Simulation summary

## cubic SnS₂ (Fd-3m, No. 227), +1.8% shear strain between [001] and [110]
HISS results
computed electronic band gap: 2.35 eV
observed: unstrained SnS2 (2H, P-3m1): band gap = 2.2 eV (indirect)

## orthorhombic YRhNiIn (Imm2, No. 44)
DFT-LDA results
computed electronic band gap: 0.00 eV